First-principles data

According to HSE06, VTiTa<sub>2</sub>O<sub>8</sub> (space group Cm) has a largest atomic spin magnetic moment of 1.548 μB.
At the LAK level, a (110) slab of zircon-type gadolinium vanadate (t<sub>film</sub> = 5.1 Å) shows a largest atomic spin magnetic moment of 6.703 μB.
At the r2SCAN level, a neutral vacant phosphorus site (next to 1 Al and 3 Ga) in ordered Ga<sub>0.5</sub>Al<sub>0.5</sub>P (space group R3m) (supercell of 28 atoms) shows a largest atomic spin magnetic moment of 0.087 μB.
At the HSE06 level, NiMnP (space group P-62m) shows a largest atomic spin magnetic moment of 3.572 μB.
At the HSE06 level, MnTi<sub>2</sub>Ca<sub>2</sub>O<sub>8</sub> (space group C2/m) shows a largest atomic spin magnetic moment of 2.615 μB.
According to PBEsol, a film with its surfaces parallel to the (001) planes of gadolinium antimonide (thickness ≈ 9 Å) has a largest atomic spin magnetic moment of 7.124 μB.
At the PBEsol level, the (100) surface of GdNiSi (space group P4/nmm) (4.0 Å film) shows a largest atomic spin magnetic moment of 6.817 μB.
According to WC, MnTiCaSrO<sub>6</sub> (space group Pmmm) has a largest atomic spin magnetic moment of 2.539 μB.
According to PBEsol, Ni<sub>2</sub>RbCsCl<sub>6</sub> (space group P-6m2) has a largest atomic spin magnetic moment of 1.429 μB.
According to HSE06, rutile vanadium dioxide has a largest atomic spin magnetic moment of 1.027 μB.
At the HSE06 level, HfVO4 (space group P21) shows a largest atomic spin magnetic moment of 0.829 μB.
At the PBE level, MoBaAsPO<sub>8</sub> (space group Cm) shows a largest atomic spin magnetic moment of 1.010 μB.
At the PBEsol level, a neutral vacant germanium site (site 5 of 5) in ordered Ge<sub>2.5</sub>Si<sub>0.5</sub>N<sub>4</sub> (space group Pm) (supercell of 28 atoms) (remark: doubtful) shows a largest atomic spin magnetic moment of 0.662 μB.
At the PBEsol level, a substitutional bismuth impurity at the selenium site (site 3 of 5) in a sheet of Sn<sub>3</sub>SSe<sub>5</sub> (site fraction 1/15) shows a largest atomic spin magnetic moment of 0.162 μB.
According to r2SCAN, a (001) slab of manganese molybdate (space group P2/c) (t<sub>film</sub> = 4.7 Å) (remark: not the ground state) has a largest atomic spin magnetic moment of 3.115 μB.
According to PBEsol, a (0001) slab of 1T-MnLi<sub>2</sub>O<sub>2</sub> (t<sub>film</sub> = 20.9 Å) has a largest atomic spin magnetic moment of 4.419 μB.